Calculated properties

crystal, symmetry, system, method, remark, result
Be2SiON2, "I-4m2, no. 119", "temperature: 300, grain: 20", r²SCAN, -, "lattice thermal conductivity along the c axis at room temperature (BTE, r2SCAN) 107.96 W m⁻¹ K⁻¹"
TiTaVO6, "P42nm, no. 102", temperature: 300, r2SCAN+U, without scattering by spins, "phonon thermal conductivity κ_ph in the direction where it is highest, from the Boltzmann equation with r2SCAN+U at room temperature 5.33 W m⁻¹ K⁻¹; orientation-averaged κ_ph at room temperature with all elements monoisotopic (Boltzmann transport, r2SCAN with a Hubbard U correction) 4.98 W m⁻¹ K⁻¹; lattice thermal conductivity along the a axis at room temperature from the Boltzmann transport equation with r2SCAN+U 4.78 W m⁻¹ K⁻¹; b-axis lattice thermal conductivity κ_l at room temperature from Boltzmann transport theory at the r²SCAN+U level 4.78 W m⁻¹ K⁻¹; c-axis lattice thermal conductivity at room temperature from the Boltzmann transport equation with r2SCAN+U 5.33 W m⁻¹ K⁻¹"